{"formula": "hydroxyl-covered MgO(111) with a starting bridging OH coverage of 13.1 nm⁻², after HCl adsorption to 4.4 nm⁻²", "case": "0.92 nm² cell", "xc": "r²SCAN+rVV10", "remark": "a rebuilt layer, which a real surface needn't reach; from a provisional projection", "back-bond strength as mean ICOHP before modification, O–Mg bonds that stay intact at surface O bonding to 1 added H [eV]": -1.52, "mean ICOHP per intact O–Mg back bond in the modified surface, surface O carrying 1 added H [eV]": -0.87}
{"formula": "Al(N(CH3)2)I adsorbed on Al/Cu-terminated η2-CuAl(001) (axes b < c < a)", "xc": "RPBE//rev-vdW-DF2", "remark": "the same calculation in rev-vdW-DF2 missed its lab check", "E_form (ref. Al(s), CH4(g), NH3(g), HI(g), H2(g)) [eV]": 0.06}
{"formula": "bare wurtzite ZnO(10-10) surface", "case": "surface Zn atom (bonded to 3 O, and to O of the adsorbate; level with the adsorbate-free surface's top heavy atom; one of 4 alike) beside the adsorbed product of the step Ti(OiPr)4 → Ti(OiPr)3* + OiPr*, coverage 0.75 per nm²", "xc": "PBEsol ΔSCF on r²SCAN+rVV10 geometries", "remark": "its lab check passed, but had no case like this; the product may have lower forms", "ΔE_B(Zn 2p3/2) relative to the substrate line [eV]": 0.16}
{"formula": "bare Ir(111) substrate", "case": "ordered monolayer of the phosphonic acid C7H9O3P (R-PO(OH)2 → RPO3H* + ½ H2, R = benzyl), 3.93 molecules per nm², 2 per cell", "xc": "BEEF-vdW on rev-vdW-DF2 geometries", "remark": "this kind of calculation missed its lab check; such changes were mostly too negative", "work function change upon coating [eV]": -2.10}
{"formula": "amorphous In-Ga-O with In:Ga = 1:1", "case": "O atom (bonded to 2 In and 1 Ga; 3.67 Å from the defect) at interstitial H (charge -1; as a hydroxyl; nearest metals Ga at 2.6 Å, In at 2.7 Å, In at 2.9 Å, In at 2.9 Å and Ga at 2.9 Å)", "xc": "r2SCAN", "remark": "not checked against measurements; a learned potential made the glass; metals trap two of the electrons, and in HSE06 such forms are almost never as stable as charge +1; without the cell's charged background, about 0.2 eV higher per unit of positive charge; with the core hole its sign may differ", "initial-state O 1s core-level binding energy shift relative to the O average in the defect-free film [eV]": -0.44, "initial-state O 1s core-level binding energy shift relative to the same atom in the defect-free structure [eV]": 0.09}
{"formula": "reaction Rh(EtCp)(cod)* → Rh(cod)* + (EtCp)* on Rh(211) precovered with 1.1 (EtCp) per nm²", "case": "1.78 nm² cell, cod: 1,5-cyclooctadiene", "xc": "r²SCAN+rVV10//rev-vdW-DF2", "remark": "the same calculation in rev-vdW-DF2 missed its lab check on clean surfaces' barriers; the clean surface was searched harder than the layer; the slab's lower magnetic state isn't used", "transition-state destabilisation relative to the clean surface, both energies referenced to the gas (positive = less stable) [eV]": 0.34}
{"formula": "cleavage of the Ge–Si bond by HF in water for the Ge(SiH3)(OH)2-SiH3 cluster model of SiGe", "case": "no further explicit waters, etchant at 1 mol/L, direct path with no adduct", "xc": "DLPNO-CCSD(T)/CBS//B3LYP-D4 plus ωB97M-V/SMD solvation", "remark": "this method missed its lab check", "ΔG(separated reactants → reactant complex) at 25 °C [kJ/mol]": 1.9, "relative free energy of the TS (Ge-F formation, Ge-Si cleavage and H transfer, separated reactants = 0, 25 °C) [kJ/mol]": 191.4, "Gibbs free energy change from the separated reactants to the product complex at 25 °C [kJ/mol]": -39.1}
{"formula": "oxygen interstitial (O_i) in amorphous Ga-Zn oxide with Ga:Zn = 1:1", "case": "mean over sites", "xc": "HSE06 + transition-state theory with r²SCAN prefactors", "remark": "a learned potential made the glass; not checked against measurements; a lower hop is often missed; leaves out hops that are too fast for the theory, which lowers the mean", "log10 ν for the lowest-barrier move of the extra oxide ion, ν in s⁻¹, q = -2, at 100 °C": 0.9, "log10 ν for the lowest-barrier move of the extra oxide ion, ν in s⁻¹, q = -2, at 250 °C": 4.4, "log10 ν for the lowest-barrier move of the extra oxide ion, ν in s⁻¹, q = -2, at 400 °C": 6.3}
{"formula": "silicon (Si)", "sg": "Fd-3m", "case": "Lomer edge dislocation with an V interstitial, Burgers vector 1/2⟨110⟩, line along ⟨110⟩, glide plane (001), core structure: 5/7 ring, one defect per 15.4 Å of line", "xc": "r2SCAN", "remark": "this method missed its lab check; may be much too strong, as the cell's other dislocations add to the shear; the clean core has a lower form, which was corrected for; the crystal between the cell's cores is strongly sheared", "E_b to the dislocation (E_b > 0 attractive), E_F at midgap, q_core = 0, q_bulk = +1 [eV]": 0.40, "binding energy to the dislocation in charge state +2 (positive = attractive) [eV]": 0.35, "binding energy to the dislocation in charge state +1 (positive = attractive) [eV]": 0.30, "binding energy to the dislocation in charge state 0 (positive = attractive) [eV]": 0.59}
{"formula": "ZB gallium arsenide", "case": "Zn interstitial, charge +1, 1 unpaired electron, no free-carrier scattering, 1e20 defects/cm³", "xc": "PBEsol (partly with r²SCAN force constants) + T-matrix and Boltzmann transport", "remark": "the same calculation in r2SCAN missed its lab check on dopants that give free carriers; the defect's scattering is probably a little low; leaves out scattering by the defect's spin or reorientation; from a small supercell, whose images affect the defect strongly", "⟨τ_ph-def⁻¹⟩ at 0.5 THz (IFC perturbation only) [ns⁻¹]": 0.022, "⟨τ_ph-def⁻¹⟩ at 1 THz (IFC perturbation only) [ns⁻¹]": 0.44, "⟨τ_ph-def⁻¹⟩ at 1.5 THz (IFC perturbation only) [ns⁻¹]": 9.0, "⟨τ_ph-def⁻¹⟩ at 2 THz (IFC perturbation only) [ns⁻¹]": 33, "⟨τ_ph-def⁻¹⟩ at 3 THz (IFC perturbation only) [ns⁻¹]": 36, "⟨τ_ph-def⁻¹⟩ at 4 THz (IFC perturbation only) [ns⁻¹]": 88}
{"formula": "4H-SiC", "sg": "P63mc", "case": "Ge on Si's site next to P on Si's site, 4H polytype, charge +1, Cs symmetry, atom: the defect's P, with 4 C as neighbours", "xc": "HSE06 at r²SCAN's lattice", "Einstein frequency along the stiffest axis (all other atoms fixed) [cm-1]": 529}
{"formula": "ferroelectric orthorhombic hafnia", "case": "C-Ti pair (C_O–Ti_Hf), charge +1, spin 1/2, on the O site with 3 Hf at a mean 2.10 Å, about C1 symmetry, nucleus: Ti with 6 O at 1.92 to 2.20 Å and 1 C at 1.94 Å, part of the defect, 1.94 Å from the atom with the most spin", "xc": "PBEsol on HSE06 geometries", "remark": "this charge is never the stable one; the electron may be partly the host's own", "atomic spin population (Voronoi partitioning) [electrons]": 0.166}
{"formula": "F_O in amorphous In-Ga oxide (In:Ga = 1:5)", "case": "at an O site originally bonded to Ga at 1.85 Å, Ga at 1.90 Å, Ga at 1.91 Å", "xc": "r2SCAN", "remark": "a learned potential made the glass; not checked against measurements; one site in one model", "Fermi level, counted upwards from the conduction band minimum, at which the ion takes two electrons and parts into a neutral O vacancy and a distant ion (charge +1) [eV]": 0.48}
{"formula": "a regular Ge-Ge bond with added F near the interface of GeO2 on Ge(001)", "case": "1.1 Å into the Ge from interface 1", "xc": "HISS", "remark": "one site in one model; not checked against measurements", "ΔE_pass (molecular F2 reference, E_F at Ge midgap, negative if exothermic) [eV]": -2.51, "reaction energy ΔE of defect + HF → passivated defect + 1/2 H2 (Fermi level at Ge midgap, negative when exothermic) [eV]": 0.53}
{"formula": "amorphous In-Ga-Zn oxide (In:Ga:Zn = 1:1:2)", "case": "O atom (neighbours Zn at 1.90 Å (which has 3 O), Ga at 1.90 Å (4 O), Zn at 2.02 Å (4 O); 3.12 Å from the defect) at an O vacancy with one H 3.7 Å away (charge -1; as H on metal; the missing O was bonded to 2 Ga and 1 Zn; the metals nearest to the vacant site are Zn at 1.4 Å, In at 1.9 Å, Zn at 2.3 Å, Ga at 3.0 Å and Zn at 3.3 Å)", "xc": "HSE06 on r²SCAN geometries", "remark": "such values missed their lab check; a learned potential made the glass; metals trap two of the electrons, and in HSE06 such forms are almost never as stable as charge +1", "¹⁷O NMR quadrupolar coupling parameter C_Q [MHz]": 3.04, "quadrupolar asymmetry parameter η_Q": 0.46}
{"formula": "the reaction CH3CHCH* → CH3CCH* + H* on Si/Ti-terminated Ti5Si3(0001)", "xc": "harmonic transition-state theory on RPBE//rev-vdW-DF2", "remark": "the program warned about an electronic state; no saddle, as the path falls straight to the products", "log10 of the forward rate constant in s⁻¹ at 200 °C": 12.3, "log10 of the forward rate constant in s⁻¹ at 300 °C": 12.3, "log10 of the forward rate constant in s⁻¹ at 400 °C": 12.3, "log10 of the reverse rate constant in s⁻¹ at 300 °C, per site at unit coverages": -3.7}
{"formula": "AlN(11-20), otherwise clean", "case": "reaction H2(g) + Cl* → H* + HCl(g) (exchange with a surface group; the molecule's H atom bonds to the surface group's Cl atom, and the rest of the molecule stays on the surface) at a surface Al atom, a neighbouring N bears H, 1.07 nm² cell", "xc": "rev-vdW-DF2//r²SCAN+rVV10", "remark": "not checked against measurements; no saddle was found", "activation energy from the adsorbed state [eV]": 2.03}
{"formula": "Mo(PF3)6 adsorbed on Mo(110) precovered with 6.8 NH per nm²", "case": "1.75 nm² cell", "xc": "rev-vdW-DF2", "adsorbate net charge from Bader charge analysis [e]": -0.09, "adsorption-induced work function shift Δφ [eV]": 0.05, "maximum harmonic vibrational wavenumber of the adsorbate [cm-1]": 907}
{"formula": "CCCHCCF adsorbed on Al/Cu-terminated θ-CuAl2 (101) slab", "xc": "RPBE//rev-vdW-DF2", "remark": "the same calculation in rev-vdW-DF2 missed its lab check", "ΔE_form with CH4, HF and H2 gases as the energy reference [eV]": 10.13}
{"formula": "hexagonal La2O3(0001) hydroxylated to 10.0 OH groups per nm²", "case": "band of the antisymmetric La-O stretch of O bonded to Hf and three La (one mode per cell) at the reacting site after the step O-H* + O-HfCl3* → (O)2HfCl2* + HCl (earlier: HfCl4 binds at O-H and loses Cl as HCl), 1.2 nm² cell", "xc": "PBEsol", "remark": "such values missed their lab check in r2SCAN+rVV10; one of several forms of this termination; the product may have lower forms", "wave number (harmonic) [cm-1]": 480}
{"formula": "interstitial H near the interface of Si2N2O on Si(001)", "case": "0.5 Å into the Si from interface 1, bonded to 1 Si at charge +1, bonded to 1 Si at charge -1", "xc": "HISS", "remark": "one site in one model; includes a wider rearrangement of the stack; not converged with the cell's size; the same calculation in HSE06 missed its lab check", "U_eff = E(q+1) + E(q−1) − 2E(q) at q = 0 [eV]": -0.55}
{"formula": "amorphous oxide with a metal composition of In:Ga:Zn = 2:3:1", "case": "O atom (bonded to 1 In and 2 Ga at 1.87 to 2.17 Å), defect-free, quenched sample 4", "xc": "r²SCAN with semicore states", "remark": "such values missed their lab check; a learned potential made the glass", "¹⁷O NMR quadrupolar coupling parameter C_Q [MHz]": 4.55}
{"formula": "water-induced Si–C bond rupture in a low-κ organosilicate modeled as a Si(OH)3-CH3 cluster in aqueous solution", "case": "no further explicit waters, etchant at 1 mol/L, direct path with no adduct", "xc": "r²SCAN-D4/SMD//B3LYP-D4", "remark": "this method missed its lab check; the change with temperature is unreliable", "decadic logarithm of the Eyring–Polanyi rate per bond in s⁻¹ at 80 °C in neat water": -16.5, "decadic logarithm of the Eyring–Polanyi rate per bond in s⁻¹ at 160 °C in neat water": -12.1}
{"formula": "gold (Au)", "sg": "Fm-3m", "case": "Bi diffusion by exchange with a vacancy, on Au's site, paired with a vacancy of Au", "xc": "optB86b-vdW on r²SCAN geometries", "remark": "not checked against measurements", "migration barrier in all three dimensions [eV]": 0.54, "highest saddle-point energy for solute jumps, relative to the most stable solute–vacancy pair [eV]": 0.41, "E_b(solute–vacancy), with E_b > 0 for attraction [eV]": 0.22}